Computed values

Q: What does ωB97M-V//ωB97X-D3(BJ) give for gaseous AlMeI⁻ (anion of: iodo(methyl)aluminium)?
A: The ground-state 2S + 1 value is 1.

Task: estimate the ωB97M-V//ωB97X-D3(BJ) result for gaseous MoO (name: molybdenum monoxide).
Answer: ground-state 2S + 1 value 5